Calculated properties

When the gas-phase silylation Al(N(CH3)2)3 + SiH4 → Al(N(CH3)2)2(SiH3) + HN(CH3)2 is calculated with ωB97X-D3(BJ), the distance between the newly bonded Al and Si atoms in the first product is 2.43 angstrom, the MBO(Al–Si) for the new bond in the first product is 0.93, the Hirshfeld charge of Al in the first product is 0.47 e, the d(H–N) of the new bond in the second product is 1.01 angstrom and the Mayer bond order between the newly bonded H and N atoms in the second product is 0.98.